Calculated properties

| crystal | symmetry | case | functional | electron affinity [eV] | expt. |
|---|---|---|---|---|---|
| barium tetragermanate-type BaSi4O9 | P321, No. 150 | (10-10) surface, O termination above SiO, from the bulk band edges | HSE | 2.63 | - |
| BeSiAsP | Cc, No. 9 | (0 1 0) surface, BeP termination above SiAs, from the bulk band edges | r²SCAN | 4.21 | - |
| wurtzite copper(I) iodide | - | (11-20) surface, CuI termination above CuI, from the bulk band edges | HSE | 2.74 | CuI (F-43m): electron affinity 2.1 eV |
| ordered FeSe1.5S0.5 | Pm, No. 6 | (1 1 0) surface, 2 Se termination above 2 Fe, from the bulk band edges | HSE | 3.72 | - |
| LaVO4 (lanthanum vanadate) | P21/c, No. 14 | (0 0 1) surface, O termination above 2 O, from the bulk band edges | r²SCAN | 3.87 | - |
| Al2TeSe4 | I4/m, No. 87 | (1 0 0) surface, 2 Se termination above Al2Te, from the bulk band edges | r²SCAN+rVV10 | 4.50 | - |
| β-K2SO4-type rubidium tetrachlorocobaltate | - | (1 0 1) surface, 2 Cl termination above Rb, from the bulk band edges | r²SCAN+U+rVV10 | 2.84 | - |
| Zn2SnO4 (zinc orthostannate) | Cmmm, No. 65 | (1 1 1) surface, 2 O termination above Zn, from the bulk band edges | r²SCAN | 5.11 | Zn2SnO4 (Fd-3m): electron affinity 4.1 eV |
| SrBaTeSe | R3m, No. 160 | (10-11) surface, half a layer of Te termination above Ba, from the bulk band edges | r²SCAN+rVV10 | 2.96 | - |
| Mo2Ba3O7 | I4/mmm, No. 139 | (0 0 1) surface, O termination above Ba, from the bulk band edges | r²SCAN+U | 1.22 | - |
| ordered Sn0.75Ge0.25O2 | Immm, No. 71 | (0 0 1) surface, 2 O termination above Sn3GeO4, from the bulk band edges | HSE | 6.02 | - |
| Mg3MnO8B2 | C2/m, No. 12 | (1 1 1) surface, O termination above half a layer of Mg2B2, O, O, O and MgMn, from the bulk band edges | r²SCAN+U | 5.23 | - |